DFT results

At the r2SCAN level, a Ga atom (bonded to 4 O; 3.95 Å from the defect) at an O vacancy holding one H (charge +1; as H on metal; the missing O was bonded to 1 Ga and 2 Zn; nearest metals Zn at 1.9 Å, Zn at 2.1 Å, Ga at 2.1 Å, Zn at 2.8 Å and In at 3.3 Å) in InGaZnO$_4$ in the amorphous state (remark: such values missed their lab check; a learned potential made the glass; includes a lasting rearrangement of the glass) shows a ⁷¹Ga C_Q of -14.2 MHz and an EFG tensor asymmetry of 0.87.
At the ωB97M-V/SMD//B3LYP-D4 level, the aqueous cleavage of the Si-O bond of Si(CH3)3-OSiH3 (a cluster model of a low-k organosilicate) by H2SO4 (3 further explicit waters, etchant at 1 mol/L, its parts already together, direct path with no adduct) (remark: this method missed its lab check; the change with temperature is unreliable) shows a Δ‡G at 80 °C (greatest increase from the reactants or any preceding local minimum) of 97.2 kJ/mol, a log10 of the Eyring rate constant per bond (s⁻¹) at 80 °C and 1 M preassociated etchant of -1.5, a Δ‡G at 160 °C (greatest increase from the reactants or any preceding local minimum) of 110.3 kJ/mol and a log10 of the Eyring rate constant per bond (s⁻¹) at 160 °C and 1 M preassociated etchant of -0.4.